Simulation summary

Calculations on MnSmCsSe3 (Cmcm) (600 K) with r2SCAN+rVV10 yield a frequency below which heat is carried in 100 nm grains (50%) of 47 cm-1 and a frequency below which heat is carried in 100 nm grains (90%) of 140 cm-1.
With r2SCAN+SOC, we obtain for ordered BeSnAs1.5P0.5 (C2) (remark: The undoped crystal's own electrons and holes change the coefficient by 10 μV/K or more up to 10¹⁸ per cm³ at 900 K, and the second set's often at heavier doping and lower temperature too. Those values hang on the gap, and on giving electrons and holes the same relaxation time. r2SCAN usually makes a gap too narrow. HSE06 gives these bands a gap of 1.26 eV) a undoped Seebeck coefficient with scattering by density of states (600 K) of 232 μV/K and a undoped Seebeck coefficient with scattering by density of states (900 K) of 120 μV/K.
Calculations on Al2Te5 (I4/m) with r2SCAN and r2SCAN+rVV10 yield a static dielectric constant of 19.4.
With r²SCAN, we obtain for Ag7ScF12 (R-3) a mean phonon frequency of 172 cm-1, a Debye temperature of the mean phonon frequency of 330 K, a widest phonon gap of 56 cm-1, a zero point energy of 32.0 meV/atom and an isochoric specific heat at 298 K of 0.449 J/(g K).
Calculations on Cu2NiSiO5 (C2/m) with r2SCAN+U yield an isochoric specific heat at 298 K of 0.552 J/(g K).
Calculations on BaCoP2O7 (P-1) (at 600 K) with r2SCAN+U yield a lattice thermal conductivity within one 100 nm grain (a) of 1.5 W/(m K), a lattice thermal conductivity within one 100 nm grain (b) of 0.73 W/(m K) and a lattice thermal conductivity within one 100 nm grain (c) of 1.0 W/(m K).
Calculations on NH4Al(CO3)(OH)2 (Pnma) with r2SCAN+rVV10 yield a percent change of axes for 1 percent of volume (a) of 0.14, a percent change of axes for 1 percent of volume (b) of 0.83 and a percent change of axes for 1 percent of volume (c) of 0.03.
Calculations on portlandite CaO2H2 with r2SCAN+rVV10 and r2SCAN yield a strongest infrared line of 283 cm-1, a strongest infrared line's intensity of 1394 km/mol, a total infrared intensity of 2021 km/mol and a highest polar longitudinal frequency of 3803 cm-1.